At the an independent-particle absorption spectrum (r2SCAN+rVV10, shifted to G0W0's gap) level, orthorhombic Rb2Se3 in Cmc2_1 (gap: G0W0, wavelength: 480, thickness: 500) shows a refractive index at 480 nm of 2.72 and a double refraction for 480 nm light of 1.277.